DFT results

DFT-PBEsol run on SnGe₂ in P3m1, no. 156, neutral Ge vacancy defect (next to 4 Ge), 24-atom cell, Ge-rich (remark: doubtful: it includes the strain energy of another functional's geometry) finished: formation energy = 1.76 eV
PBE+D3(BJ) run on WNbSSe₃ in Pm, no. 6 (remark: doubtful) finished: density of states within about 0.4 eV of the Fermi level = 0.458 states/eV per atom
EAM (force field) run on Cu₅Pt₂NiCo₄ in Pmm2, no. 25 finished: bulk modulus = 162 GPa
DFT-r2SCAN run on ferroelectric orthorhombic hafnia, neutral Hf vacancy defect, 24-atom cell (remark: doubtful) finished: net spin moment of the cell = 4 μB, largest spin moment on one atom = 0.860 μB
SevenNet-l3i5 (machine-learned potential) run on zinc-blende AlAs in F-43m, neutral Al-on-As antisite, 54-atom cell, Al-rich finished: formation energy = 1.85 eV
DFT-r2SCAN run on Fe₂ThCSi in Cmcm, no. 63 (remark: doubtful: it includes the strain energy of another functional's geometry) finished: formation energy = -0.34 eV/atom
HSE06@PBE run on Sn₃ZrO₈ in I4̄2m, no. 121 finished: calculated band gap = 3.10 eV
DFT-PBE run on GaZn₂Li₂Sb in Pm, no. 6 finished: density of states within about 0.4 eV of the Fermi level = 0.186 states/eV per atom
DFT-PBE run on MoWO6 in P4mm finished: lattice constant a = 5.324 Å, lattice constant c = 4.078 Å
GLLB-SC run on (112̄0)-oriented ordered Cd₀.₅Zn₀.₅Te surface in P3m1, no. 156, 9.0 Å film finished: calculated band gap = 2.89 eV
LAK run on Ge5Si3 in Cm, P substituting for Si (site 1 of 3), 16.7% P finished: calculated widest gap near the Fermi level = 0.290 eV, calculated gap between filled and empty levels = 0.000 eV
DFT (LDA) run on hafnium germanate (HfGeO₄) in C2/c, no. 15 finished: calculated widest gap near the Fermi level = 4.161 eV, calculated gap between filled and empty levels = 4.161 eV